B2GP-PLYP-D3(BJ)//ωB97X-D3(BJ) run on gaseous Fe(dmbd)(CO)2, name: dicarbonyl(2,3-dimethylbutadiene)iron (remark: not checked against measurements; spin-contaminated) finished: vertical electron detachment energy of the anion = 2.15 eV
r2SCAN-D4//ωB97X-D3(BJ) run on gaseous SnMe3(CF3), name: trimethyl(trifluoromethyl)tin (remark: not checked against measurements; the ion is at best metastable) finished: vertical electron detachment energy of the anion = 1.55 eV
ωB97M-V//ωB97X-D3(BJ) run on gaseous SeCl(NHMe), name: chloro(methylamido)selenium (remark: not checked against measurements; spin-contaminated) finished: vertical detachment energy of the anion (weakly bound fragments) = 4.23 eV
r2SCAN-D4//ωB97X-D3(BJ) run on gaseous RhHCl, name: chlorohydridorhodium (remark: not checked against measurements; not a one-electron transition, so may not be a spectrum's first strong band) finished: vertical electron detachment energy of the anion = 2.87 eV
CCSD(T)//ωB97X-D3(BJ) run on gaseous MoH2Cl4, name: tetrachlorodihydridomolybdenum (remark: not checked against measurements) finished: VDE of the anion after isomerisation = 3.23 eV
ωB97M-V//ωB97X-D3(BJ) run on gaseous BCl2(NEt2), name: dichloro(diethylamino)borane (remark: not checked against measurements; the ion is at best metastable) finished: vertical electron detachment energy of the anion = 0.54 eV
B2GP-PLYP-D3(BJ)//ωB97X-D3(BJ) run on gaseous RuCl(NH2), name: amidochlororuthenium (remark: not checked against measurements; not a one-electron transition, so may not be a spectrum's first strong band) finished: vertical electron detachment energy of the anion = 2.01 eV
CCSD(T)//ωB97X-D3(BJ) run on gaseous TaF, name: tantalum monofluoride (remark: not checked against measurements; includes a large, rough spin-orbit shift) finished: vertical electron detachment energy of the anion = 0.68 eV